First-principles data

## MgBe4SSe4 in R3m, +1% biaxial strain in the (10-10) plane
r2SCAN results
atomic volume: 18.5 Å3/atom

## Ga2AlPS3 in Cm
TM results
atomic volume: 21.0 Å3/atom

## VIrRhCo in Pmmm, at 4 GPa
SevenNet-l3i5 (machine-learned potential) results
atomic volume: 12.9 Å3/atom

## NaCaIrH₆ (sodium calcium iridium hydride) in No. 119
LDA results
atomic volume: 9.6 Å3/atom

## VGaSe₂ (vanadium gallium selenide) in No. 166
PBEsol results
atomic volume: 19.9 Å3/atom

## Y₂RuZnC (yttrium ruthenium zinc carbide) in No. 123, +2% (100) biaxial strain
r2SCAN results
atomic volume: 19.6 Å3/atom

## PbNiBiF (lead nickel bismuth fluoride) in No. 129, under uniaxial strain of +1.5% in the [001] direction
PBEsol results
atomic volume: 20.0 Å3/atom

## intermetallic CoPd₅ in No. 155, -1% (0001) biaxial strain
r2SCAN results
atomic volume: 14.4 Å3/atom

## Cs3CrO8 in I-42m
PBEsol results
atomic volume: 17.7 Å3/atom

## CsInS2 in R-3m
HSE06 results
atomic volume: 26.9 Å3/atom

## BeCd₃S₂Te₂ in No. 160
optB88-vdW results
atomic volume: 27.3 Å3/atom

## In₄Ga₂Te₃Se₃ in No. 156, under 2 GPa
r2SCAN+D4 results
atomic volume: 29.1 Å3/atom